YInSe2 (R-3m) by r²SCAN+rVV10 -> E_form -1.5 eV/atom
Cu1 Na1 S1 Te2 Zr1 (C2/m) by DFT-r2SCAN -> E_form -1.0 eV/atom